We ran PET-MAD-S 1.6 (machine-learned potential) on K2Mg2PSb (P4mm, #99) (remark: without LO-TO splitting) and found that its highest optical phonon frequency at Γ is 306 cm-1.
We ran MACE-MPA-0 (machine-learned potential) on RuPb4P4 (P1) (remark: without LO-TO splitting) and found that its highest optical phonon frequency at Γ is 309 cm-1.
We ran DFT (PBEsol) on ZnSnAsSb (I212121, #24) (remark: without LO-TO splitting) and found that its highest optical phonon frequency at Γ is 219 cm-1.
When BeC2 (P42/mnm, #136) is calculated with r2SCAN+rVV10 (remark: without LO-TO splitting), the highest optical phonon frequency at Γ is 1985 cm-1.
We ran MACE-MPA-0 (machine-learned potential) on Mn2CoIn (P4mm) (remark: without LO-TO splitting) and found that its highest optical phonon frequency at Γ is 176 cm-1.
We ran DFT (PBEsol) on CoAlCu (I4mm, #107) (remark: without LO-TO splitting) and found that its highest optical phonon frequency at Γ is 329 cm-1.
When Ba2CrSbO6 (Fm-3m, #225) (+1.5% biaxial strain in the (111) plane) is calculated with PBE0 (remark: without LO-TO splitting), the highest optical phonon frequency at Γ is 740 cm-1.
When MgTaRu2 (Fm-3m, #225) is calculated with HSE06 hybrid DFT (remark: without LO-TO splitting), the highest optical phonon frequency at Γ is 336 cm-1.